DFT results

When rhombohedral Al<sub>3</sub>B<sub>2</sub>P<sub>3</sub>As<sub>2</sub> (R3m, #160) is calculated with TASK, the calculated widest gap near the Fermi level is 1.147 eV and the calculated gap between filled and empty levels is 1.147 eV.
When orthorhombic KPO<sub>2</sub>F<sub>2</sub> (Pnma, #62) is calculated with HSE, the calculated widest gap near the Fermi level is 7.195 eV and the calculated gap between filled and empty levels is 7.195 eV.
When Ge on the Si site (Ge<sub>Si</sub>) (site 8 of 10) in triclinic SnSi<sub>5</sub> (P1, #1) (1 in 30) is calculated with evGW0@r2SCAN, the calculated widest gap near the Fermi level is 0.595 eV and the calculated gap between filled and empty levels is 0.595 eV.
When cubic Cs<sub>2</sub>RbFeF<sub>6</sub> (Fm-3m, #225) is calculated with HSE (remark: doubtful), the calculated widest gap near the Fermi level is 5.243 eV.
We ran HSE on a neutral Bi-on-La antisite defect (Bi<sub>La</sub>) in tetragonal LaBiO<sub>2</sub>Te (I4mm, #107) (25-atom cell) and found that its calculated widest gap near the Fermi level is 1.399 eV and its calculated gap between filled and empty levels is 1.399 eV.
We ran r2SCAN0 on triclinic Hf<sub>5</sub>SSe<sub>9</sub> (P1, #1) and found that its calculated widest gap near the Fermi level is 2.067 eV and its calculated gap between filled and empty levels is 2.067 eV.
We ran HSE on a neutral H vacancy (V<sub>H</sub>) (site 7 of 11) in monoclinic Sc<sub>4</sub>H<sub>11</sub>F (Cm, #8) (32-atom cell) (remark: doubtful: a label or description may not fit the structure that was computed) and found that its calculated widest gap near the Fermi level is 0.685 eV.
We ran MS-B86bl on trigonal In<sub>2</sub>GaSe<sub>2</sub>S (P3m1, #156) and found that its calculated widest gap near the Fermi level is 0.861 eV and its calculated gap between filled and empty levels is 0.861 eV.
When monoclinic HfTi<sub>5</sub>N<sub>4</sub>O<sub>6</sub> (Cm, #8) is calculated with HISS, the calculated widest gap near the Fermi level is 3.461 eV and the calculated gap between filled and empty levels is 3.461 eV.
When neutral Cu at an interstitial site (Cu<sub>i</sub>) in rhombohedral Y<sub>4</sub>Sc<sub>3</sub>InN<sub>8</sub> (R3m, #160) (48-atom cell) is calculated with GGA-PBEsol, the calculated widest gap near the Fermi level is 0.255 eV and the calculated gap between filled and empty levels is 0.000 eV.
When B on the Ge site (B<sub>Ge</sub>) (site 5 of 6) in monoclinic GeS<sub>2</sub> (Pc, #7) (1 in 12) is calculated with GGA-PBEsol, the calculated widest gap near the Fermi level is 1.996 eV and the calculated gap between filled and empty levels is 0.116 eV. As measured, undoped GeS2 (phase not stated) has a band gap of 3.4 eV.
We ran r2SCAN-L on Mo substituting for Ge (6-fold site) in Ge3N4 (I41/amd) (1 in 12) (remark: doubtful) and found that its calculated widest gap near the Fermi level is 0.325 eV.
We ran r2SCAN+D3(BJ) on Si on the Bi site (Si<sub>Bi</sub>) in triclinic BiSe<sub>2</sub> (P-1, #2) (1 in 12) and found that its calculated widest gap near the Fermi level is 0.668 eV and its calculated gap between filled and empty levels is 0.000 eV.
We ran r2SCANh on cubic KBaCoH<sub>6</sub> (F-43m, #216) and found that its calculated widest gap near the Fermi level is 3.540 eV and its calculated gap between filled and empty levels is 3.540 eV.
When monoclinic In<sub>7</sub>GaSe<sub>6</sub>S<sub>2</sub> (Pm, #6) is calculated with r²SCAN, the calculated widest gap near the Fermi level is 0.999 eV and the calculated gap between filled and empty levels is 0.999 eV.
We ran HSE on a neutral B-on-As antisite defect (B<sub>As</sub>) in orthorhombic B<sub>8</sub>N<sub>3</sub>P<sub>4</sub>As (Pmm2, #25) (64-atom cell) and found that its calculated widest gap near the Fermi level is 0.641 eV and its calculated gap between filled and empty levels is 0.641 eV.
We ran HSE on Be substituting for In in hexagonal InGaO3 (P63/mmc) (1 in 6) and found that its calculated widest gap near the Fermi level is 2.608 eV, its calculated gap between filled and empty levels is 0.300 eV, its net spin moment of the cell is 1 μB and its largest spin moment on one atom is 0.342 μB. Experiment gives undoped InGaO3 (β-Ga2O3 type, C2/m) a band gap of 3.3 eV (approximate).
When monoclinic Ga<sub>4</sub>Al<sub>4</sub>AsSb<sub>7</sub> (Cm, #8) is calculated with HSE, the calculated widest gap near the Fermi level is 1.069 eV and the calculated gap between filled and empty levels is 1.069 eV.
We ran DD-r2SCANH on a neutral Cu vacancy (V<sub>Cu</sub>) in rhombohedral K<sub>3</sub>CuC<sub>4</sub>N<sub>4</sub> (R3c, #161) (48-atom cell) and found that its calculated widest gap near the Fermi level is 3.304 eV, its calculated gap between filled and empty levels is 3.266 eV, its net spin moment of the cell is 1 μB and its largest spin moment on one atom is 0.795 μB.
We ran HSE on Ge on the In site (Ge<sub>In</sub>) (6-fold site) in monoclinic MgCdIn<sub>4</sub>O<sub>8</sub> (C2/m, #12) (1 in 8) and found that its calculated widest gap near the Fermi level is 1.513 eV and its calculated gap between filled and empty levels is 0.000 eV.
We ran HISS on Au on the Cu site (Au<sub>Cu</sub>) in triclinic CuNb<sub>2</sub>O<sub>6</sub> (P-1, #2) (1 in 4) (remark: not the ground state; doubtful) and found that its calculated widest gap near the Fermi level is 2.924 eV. Experimentally, CuNb2O6 (phase not stated) has a band gap of 1.9 eV (powder, p-type, solution combustion synthesis, calcined at 600 C).
When a neutral P vacancy (V<sub>P</sub>) (site 6 of 6) in trigonal InAl<sub>3</sub>B<sub>2</sub>P<sub>6</sub> (P3m1, #156) (36-atom cell) is calculated with HSE (remark: doubtful), the calculated widest gap near the Fermi level is 0.673 eV.
When rhombohedral In<sub>6</sub>AlP<sub>6</sub>As (R3m, #160) is calculated with HSE, the calculated widest gap near the Fermi level is 1.234 eV and the calculated gap between filled and empty levels is 1.234 eV.
We ran DD-r2SCANH on Ca on the La site (Ca<sub>La</sub>) (19-fold site) in monoclinic La<sub>2</sub>Ti<sub>2</sub>SiO<sub>9</sub> (C2/m, #12) (1 in 4) (remark: doubtful) and found that its calculated widest gap near the Fermi level is 2.900 eV.